DFT results

bixbyite In2O3 (Ia-3), N on O's site next to a vacancy of In, on the In site with 6 O neighbours at a mean 2.19 Å, net spin 0 μB at charge +2 and 1 μB at charge +1; DFT (r2SCAN) (remark: it has rearranged away from the named sites; one charge is never the lowest (negative U); such energies were too low in their lab check); vertical excitation energy from the defect level to the CBM, initial charge state +1: 1.43 eV